At the DD-PBE0 on HSE06 geometries level, P_Si-P_Si in beta-trisilicon tetranitride [P63/m] (charge +1, spin 1/2, about C1 symmetry, nucleus: N with 1 P at 1.69 Å and 2 Si at 1.72 to 1.76 Å, 1.69 Å from the atom with the most spin) (remark: this charge is never the stable one) shows a ¹⁴N isotropic hyperfine coupling constant of 48.3 MHz, an axial part b of the ¹⁴N hyperfine interaction (A∥ = a_iso + 2b) of 4.38 MHz, a quadrupolar coupling constant C_Q for nitrogen-14 of -2.75 MHz and a Voronoi spin population of the atom of 0.100 electrons.
According to DD-PBE0 on HSE06 geometries, Ti_i in wurtzite gallium mononitride (charge +1, spin 3/2, about C3v symmetry, nucleus: N with 4 Ga at 1.96 to 2.03 Å and 1 Ti at 2.38 Å, 2.38 Å from the atom with the most spin, mean of 3 alike) (remark: the ground state is unsure) has a ¹⁴N isotropic hyperfine coupling constant of 2.77 MHz, an axial part b of the ¹⁴N hyperfine interaction (A∥ = a_iso + 2b) of 0.48 MHz, a quadrupolar coupling constant C_Q for nitrogen-14 of 0.56 MHz and a Voronoi spin population of the atom of 0.047 electrons.
At the PBEsol on HSE06 geometries level, B_Al-V_Al in wurtzite aluminium nitride [P63mc] (charge 0, spin 3/2, about C1 symmetry, nucleus: N with 3 Al at 1.86 to 1.88 Å, 3.51 Å from the atom with the most spin) shows a ¹⁴N isotropic hyperfine coupling constant of 7.43 MHz, an axial part b of the ¹⁴N hyperfine interaction (A∥ = a_iso + 2b) of 9.32 MHz, a quadrupolar coupling constant C_Q for nitrogen-14 of 3.98 MHz and a Voronoi spin population of the atom of 0.626 electrons.
According to HSE06, C on B's site in h-BN [P63/mmc] (at the measured lattice, charge 0, spin 1/2, about C3v symmetry, nucleus: N with 1 C at 1.41 Å and 2 B at 1.45 Å, 1.41 Å from the atom with the most spin, mean of 3 alike) has a ¹⁴N isotropic hyperfine coupling constant of -4.99 MHz, an axial part b of the ¹⁴N hyperfine interaction (A∥ = a_iso + 2b) of 1.64 MHz, a quadrupolar coupling constant C_Q for nitrogen-14 of 2.32 MHz, an asymmetry parameter η of 0.28, a Voronoi spin population of the atom of 0.031 electrons and a s-orbital spin population in the atom's PAW sphere of -0.002 electrons.
According to HSE06, V_O-V_Si in sinoite (disilicon dinitride oxide) (charge -3, spin 1/2, about C1 symmetry, nucleus: N with 2 Si at 1.61 to 1.62 Å, 3.77 Å from the atom with the most spin) has a ¹⁴N isotropic hyperfine coupling constant of 3.92 MHz, an axial part b of the ¹⁴N hyperfine interaction (A∥ = a_iso + 2b) of 0.47 MHz, a quadrupolar coupling constant C_Q for nitrogen-14 of -1.13 MHz, an asymmetry parameter η of 0.87, a Voronoi spin population of the atom of 0.014 electrons and a s-orbital spin population in the atom's PAW sphere of 0.001 electrons.
At the r²SCAN on HSE06 geometries level, P_Si-N_i in 4H-carborundum (4H polytype, charge +1, spin 1/2, on the quasi-cubic site of Si, about C1 symmetry, nucleus: N with 1 C at 1.36 Å and 2 Si at 1.70 to 1.72 Å, part of the defect, 1.36 Å from the atom with the most spin) (remark: in a test radical the isotropic part was over 25% off the all-electron value) shows a ¹⁴N isotropic hyperfine coupling constant of 2.35 MHz and an axial part b of the ¹⁴N hyperfine interaction (A∥ = a_iso + 2b) of 4.69 MHz.